ordered NiSi0.25Ge0.75 in No. 6 was studied in DFT-PBEsol, where its minimum distance from Ge to its nearest neighbors equals 2.317 Å and its distance from Ge to its farthest first-shell neighbor equals 2.799 Å.
ordered K0.75Na0.25LiS in No. 215 was studied in DFT (LDA), where its formation energy equals -1.23 eV per atom.
Within DFT (LDA), HfPdTe4 in No. 164 is found to have a calculated energy gap of 0.00 eV.
Within DFT-PBEsol, ordered In0.5Ga0.5P in No. 156 is found to have a calculated direct band gap of 0.429 eV. In the lab, In0.5Ga0.5P (alloy, F-43m) shows a band gap of 1.98 eV.